formula	space group	theory	formation energy [eV per atom]
Rb2CdI4	Fd-3m	r2SCAN+rVV10	-1.23